{"formula": "wurtzite AlN with Zn on 12.5% of the cation sites and Sn on 12.5% of the cation sites", "case": "stress-free, one quasi-random Al36Zn6Sn6N48 cell", "xc": "DFT (r2SCAN)", "longitudinal sound speed along c at open circuit [km/s]": 9.22}
{"formula": "gaseous OsF4", "case": "name: osmium tetrafluoride", "xc": "r2SCAN-D4//ωB97X-D3(BJ)", "remark": "the singlet is spin-contaminated, so the true gap may differ much; a ground state's spin is unsure", "electronic energy of the singlet relative to the quintet [eV]": 0.13}
{"formula": "clean Ru(0001) surface", "case": "O atom (bonded to C, and to Ru of the surface; one of 2 alike) of intact adsorbed CO2, adsorbed at an areal density of 0.99/nm²", "xc": "RPBE ΔSCF on r2SCAN+rVV10 geometries", "remark": "not checked against measurements", "core-level O 1s binding-energy shift (relative to O bonded to C in gaseous CO2, after adding the adsorbate-free surface's work function) [eV]": -6.09}
{"formula": "polar Pca2₁ ZrO2 with cation-site fractions of 6.25% Y and 6.25% Nb", "case": "in-plane cell vectors of the polar phase's (001) plane scaled by 0% biaxial strain, own orientation of lowest energy, one special quasi-random Zr28Y2Nb2O64 cell", "xc": "HSE06 on r2SCAN+rVV10 geometries", "remark": "not checked against measurements", "energy relative to the polar Pca21 film [meV per formula unit]": 0.0}
{"formula": "amorphous In-Ga-O with In:Ga = 3:1", "case": "12 O atoms (those within 4 Å of the defect) at interstitial H (charge -1; as H on metal; nearest metals In at 1.9 Å, In at 2.0 Å, In at 3.2 Å, In at 3.4 Å and In at 3.5 Å)", "xc": "DFT (r2SCAN)", "remark": "not checked against measurements; a learned potential made the glass; usually not the lowest form at this charge; without the cell's charged background, about 0.2 eV higher per unit of positive charge", "mean initial-state O 1s binding-energy shift (relative to the same atoms without the defect) [eV]": -0.23}
{"formula": "4H-SiC", "case": "Sb incorporated on the C sublattice, 4H, C(h) site, neutral charge state, 1 unpaired electron, directionally averaged", "xc": "r2SCAN + T-matrix and Boltzmann transport", "remark": "this method missed its lab check; leaves out scattering by the defect's spin or reorientation; rough, as it's largely extrapolated to long waves", "lattice thermal conductivity at 300 K (1e21 defects/cm³) [W/(m K)]": 47.3}
{"formula": "cleavage of the AlCl(AsH3)–Cl bond in gas-phase AlCl2(AsH3)", "xc": "PBE0-D3(BJ)//ωB97X-D3(BJ)", "remark": "not checked against measurements", "bond dissociation energy at 0 K [eV]": 3.46}
{"formula": "amorphous In-Ga-Zn oxide (In:Ga:Zn = 1:3:6)", "case": "Zn atom (bonded to 4 O; to 3 O without the defect; 3.53 Å from the defect) at an O vacancy holding one H (charge +1; as H on metal; the missing O was bonded to 1 Ga and 3 Zn; nearest metals Zn at 1.7 Å, Zn at 1.9 Å, Zn at 2.2 Å, Ga at 2.9 Å and Zn at 2.9 Å)", "xc": "LAK on r2SCAN geometries", "remark": "such values missed their lab check; a learned potential made the glass", "quadrupole coupling C_Q of ⁶⁷Zn [MHz]": 37.0}
{"formula": "the gas-phase dissociative electron attachment e⁻ + MeNHNH2 → CH3NHNH + H⁻", "case": "parent molecule: methylhydrazine", "xc": "B2GP-PLYP-D3(BJ)//ωB97X-D3(BJ)", "remark": "not checked against measurements", "thermochemical threshold energy at 0 K [eV]": 2.80}
{"formula": "bixbyite In2O3", "case": "Zn incorporated on the In sublattice neighboring C incorporated on the O sublattice, charge +3, C1 symmetry, local vibrational mode: the 2nd highest of 3", "xc": "PBEsol at r2SCAN's lattice", "remark": "its lab check passed, but had no case like this", "harmonic wavenumber [cm-1]": 1253}
{"formula": "the aqueous reaction CH3C(O)OOH + SiH2(GeH3)2 → CH3COOH + SiH(OH)(GeH3)2", "case": "undissociated molecules at 1 mol/L in pure water, no explicit solvent", "xc": "DLPNO-CCSD(T)/CBS//B3LYP-D4 plus ωB97M-V/SMD solvation", "remark": "checked against only a few measurements", "Gibbs energy of reaction at 25 °C [kJ/mol]": -413.6}
{"formula": "ZnO", "case": "C incorporated on the O sublattice, charge -1, spin 1/2, about C1 symmetry, nucleus: O with 4 Zn at 1.95 to 2.03 Å, 3.24 Å from the atom with the most spin, mean of 2 alike", "xc": "hybrid DFT (HSE06)", "isotropic ¹⁷O hyperfine coupling a [MHz]": -12.1, "axial ¹⁷O hyperfine coupling b (A∥ = a + 2b) [MHz]": -3.53, "quadrupole coupling eQVzz/h of ¹⁷O [MHz]": 0.43, "field-gradient asymmetry η": 0.56, "net spin on the atom (in its Voronoi cell) [electrons]": 0.020, "net s spin on the atom (in its PAW sphere) [electrons]": 0.002}
{"formula": "CH3I on Rh(111)", "xc": "rev-vdW-DF2", "zero-point energy change on adsorption [eV]": 0, "net Bader charge on the adsorbate [e]": 0.24, "work function change on adsorption (one adsorbate per 1.01 nm²) [eV]": -0.97, "highest harmonic wavenumber of the adsorbate [cm-1]": 3104}
{"formula": "gas-phase reaction Hf(OMe)4 + H2O → Hf(OH)(OMe)3 + MeOH", "xc": "ωB97M-V//PBE0-D3(BJ)", "remark": "not checked against measurements", "reaction enthalpy at 298 K [kJ/mol]": 7.4, "Gibbs energy of reaction at 298 K and 1 bar [kJ/mol]": -7, "Gibbs energy of reaction at 500 K and 1 bar [kJ/mol]": -19, "Gibbs energy of reaction at 700 K and 1 bar [kJ/mol]": -32}
{"formula": "AlN", "case": "Ge incorporated on the Al sublattice neighboring C incorporated on the N sublattice, charge 0, atom: C with 1 Ge at 1.85 Å and 3 Al at 1.92 to 1.94 Å, part of the defect", "xc": "HSE06 ΔSCF on r2SCAN geometries", "remark": "such values missed their lab check", "core-level C 1s binding-energy shift (relative to C on N's site at charge -1) [eV]": 1.47}
{"formula": "amorphous SiO2 slab with an areal density of 4.1 OH per nm²", "case": "etch step (*O)SiF3 + HF(g) → *OH + SiF4(g) (HF breaking the last Si-O back bond; once the site has reacted with 1 HF), reactant-state bonds at one Si centre: r(Si–F) = 1.56/1.57/1.57 Å, r(Si–O) = 1.59 Å, cell area = 1.45 nm²", "xc": "RPBE//r2SCAN+rVV10", "remark": "not checked against measurements; one patch of a glass that a learned potential made; one site of one small amorphous model; the surface is metastable, as it has a lower form", "adsorption energy before reaction (negative if bound) [eV]": -0.39, "reaction energy (from the separated reactants to the separated products) [eV]": -0.47, "reaction energy (from the separated reactants to the separated products, at the best site found) [eV]": -0.53, "reaction energy (from the separated reactants to the adsorbed products, before desorption) [eV]": -0.05, "desorption energy of the gaseous product [eV]": -0.41}
{"formula": "an isolated pair of neutral Ca and Mn atoms", "case": "lowest electronic state found, spin-unrestricted", "xc": "scalar-relativistic CCSD(T)", "remark": "less sure, as one determinant describes the pair poorly; unlike r2SCAN's", "net number of unpaired spins (2.2 Å apart)": 5}
{"formula": "free-standing (001) slab of monoclinic (P21/c) Hf0.5Zr0.5O2 with 6 cation layers", "case": "alternating planes of hafnium and zirconium, 1 by 2 cell, pristine surfaces", "xc": "one-shot HSE06 on r2SCAN+rVV10 orbitals and geometries", "remark": "this method missed its lab check; the k-mesh can miss a band edge", "ionisation energy (from the bulk band edge, mean of both faces) [eV]": 8.71}
{"formula": "isolated neutral Na–Tc atom pair", "case": "most stable electronic state found within the spin-unrestricted approach", "xc": "scalar-relativistic r2SCAN", "expectation value of S² (1.1 Å apart)": 2.02, "expectation value of S² (1.2 Å apart)": 2.01, "expectation value of S² (1.3 Å apart)": 2.03, "expectation value of S² (1.4 Å apart)": 2.13, "expectation value of S² (1.5 Å apart)": 2.19, "expectation value of S² (1.6 Å apart)": 2.30}
{"formula": "reaction HF + Si(OH)(OSiH3)3 → SiH3(OH) + SiF(OH)(OSiH3)2 in aqueous solution", "case": "undissociated solutes at 1 mol L⁻¹ in pure water, no explicit solvent molecules", "xc": "LC-ωPBE-D3(BJ)/SMD//B3LYP-D4", "remark": "checked against only a few measurements; the continuum hydrates HF too weakly", "Gibbs energy of reaction at 25 °C [kJ/mol]": -22.6}
{"formula": "a free-standing (001) film of 4 cation layers cut from polar orthorhombic (Pca21) HfO2", "case": "polar axis c, bare, faces named by its polarization as cut", "xc": "r2SCAN+rVV10", "remark": "not checked against measurements; the film left that phase as it relaxed, and what it became depends on the search; the k-mesh can miss a band edge", "ionisation energy (polarization's positive face) [eV]": 7.24, "ionisation energy (polarization's negative face) [eV]": 7.24, "electron affinity (polarization's positive face) [eV]": 2.73, "electron affinity (polarization's negative face) [eV]": 2.73, "calculated band gap (counting any surface states) [eV]": 4.50}
{"formula": "SiCl4 adsorbed on amorphous Ta2O5 with 4.7 OH per nm²", "case": "coverage 0.79 per nm², reacted: split into SiCl3 (on O) and Cl (unbound), 1 Si-Cl bond opened", "xc": "HSE06-D3//r2SCAN+rVV10", "remark": "not checked against measurements; one small patch, and a learned potential made the glass; the surface is metastable, as it has a lower form; other products may be lower", "reactive adsorption energy from the gas (negative if exothermic) [eV]": -1.97}
{"formula": "N,N'-dimethylacetamidinate (Me-amd) adlayer on Al/Ni-terminated NiAl(110)", "case": "1.64 nm² cell, Me-amd: N,N'-dimethylacetamidinate", "xc": "RPBE//rev-vdW-DF2", "remark": "not checked against measurements; a forced packing, past saturation", "mean formation energy per adsorbate (4.3 per nm², against CH4(g), NH3(g) and H2(g)) [eV]": 6.76}
{"formula": "a free-standing (0001) film of 3 cation layers cut from wurtzite (P63mc) GaN", "case": "2×2 cell, with 3 × (F⁻ added on the positive face and H⁺ added on the negative face) per 35 Å² cell", "xc": "r2SCAN+rVV10", "remark": "not checked against measurements; sensitive to the arrangement of H; the k-mesh can miss a band edge", "ionisation energy (polarization's positive face) [eV]": 7.53, "ionisation energy (polarization's negative face) [eV]": 4.41, "electron affinity (polarization's positive face) [eV]": 5.08, "electron affinity (polarization's negative face) [eV]": 1.96, "calculated band gap (counting any surface states) [eV]": 2.45}